Calculated properties

DFT (PBEsol) gives AlB2-type scandium diboride(10-11) surface (4.3 Å film) an average DOS within approximately ±0.2 eV of the Fermi level of 0.677 states/eV per atom.

DFT (r2SCAN) predicts that the neutral Rh vacancy (site 5 of 5) in Rh14CuAl (space group P4/mmm) (32-atom cell) has an average DOS within approximately ±0.4 eV of the Fermi level of 1.263 states/eV per atom.

MACE-MPA-0 (machine-learned potential) gives SrCa3Zn4O8 (space group Pm) an E_f of -2.26 eV atom⁻¹.

r²SCAN+D3(BJ) gives Hg2MnTcF12 (space group C2/m) (remark: doubtful: the cell and its end members may not have kept one structure) a ΔE_mix vs. C2/m HgTcF6 and C2/m HgMnF6 of -103.7 meV atom⁻¹.

PET-OMat-S (machine-learned potential) gives BaCa2Br6 (space group P-31m) a lowest zone-centre optic mode frequency (negative when imaginary) of 22.86 cm^-1.

DFT (PBEsol) predicts that the (100) surface of In4GaP4As (space group Imm2) (4.1 Å film) has a calculated min. direct gap of 1.166 eV.

DFT (PBEsol) gives LaPdAg2In4 (space group R-3m) an average DOS within approximately ±0.4 eV of the Fermi level of 0.420 states/eV per atom.

DFT (r2SCAN) predicts that TaTi2NbAl4 (space group I4/mmm) has an atomic volume of 16.4 Å³/atom.